Computed values

Crystal, Case, Method, Remark, Saddle-point energy relative to the isolated reactants [eV], Transition-state energy relative to the adsorbed state [eV], "Shift of the transition-state energy by the inhibitor, inhibited less uninhibited surface, each at its best site [eV]"
amorphous Si3N4 with 4.3×10¹⁴ cm⁻² NH2 and 4.3×10¹⁴ cm⁻² NH, "reaction Ru(tmm)(CO)3 → Ru(tmm)(CO)2* + CO (Ru(tmm)(CO)3 = tricarbonyl(trimethylenemethane)ruthenium) at a full inhibitor layer of acetic acid (bound by AcOH + NH2* → C2H3O2* + NH3; 4.3 per nm²), lateral cell area: 1.16 nm²", rev-vdW-DF2//r2SCAN+rVV10, "not checked against measurements; a spectator ligand has slipped on or left its metal; from a constrained structure, not a true saddle; its edge-sharing tetrahedra may be unusually reactive; one patch of a glass that a learned potential made; the constraint may raise the top; the slab has a lower form; the true top may be higher", 1.94, 2.50, 0.96